First-principles data

LAK run on trigonal NbWAl10 (P312), +3% biaxial strain in the (0001) plane, other dimensions held (remark: doubtful) finished: density of states within about 0.4 eV of the Fermi level = 0.276 states/eV per atom
r²SCAN run on tetragonal Li2SrTa2Se7 (I4/mmm) finished: density of states within about 0.4 eV of the Fermi level = 0.200 states/eV per atom
LDA run on monoclinic Sn2Ge3Si7 (Cm), +3% uniaxial strain along [001], other dimensions held finished: density of states within about 0.4 eV of the Fermi level = 0.177 states/eV per atom
LDA run on trigonal Ta2Mo2SSe7 (P3m1) finished: density of states within about 0.4 eV of the Fermi level = 0.358 states/eV per atom
LDA (VWN) run on trigonal CoCu9Al2 (P-3m1), at 2.5 GPa finished: density of states within about 0.4 eV of the Fermi level = 0.494 states/eV per atom, spin polarisation near the Fermi level = -33.41 %, largest spin moment on one atom = 1.236 μB
PBE run on MgTi11Si8 (P4/m), -1.6% biaxial strain in the (001) plane finished: density of states within about 0.4 eV of the Fermi level = 0.750 states/eV per atom, energy relative to the unstrained cell = 6.896 meV/atom, mean in-plane stress, positive in tension = -4.117 GPa
PBE run on hexagonal Hf3Ti2Ga3 (P63/mcm), +1.6% biaxial strain in the (0001) plane (remark: doubtful) finished: density of states within about 0.4 eV of the Fermi level = 0.927 states/eV per atom
LDA run on monoclinic TaSn3Se8 (P2/m), +1% biaxial strain in the (010) plane finished: density of states within about 0.4 eV of the Fermi level = 0.237 states/eV per atom